Computed values

[r2SCAN+U] monoclinic SrW2O6 (strontium tungsten oxide) (C2/m, no. 12): MFP above which phonons contribute half of κL at 300 K from the Boltzmann transport equation with r²SCAN+U = 22.3 nm, four-phonon scattering fraction for heat-carrying modes at 300 K from the Boltzmann transport equation with r2SCAN+U = 6.0 %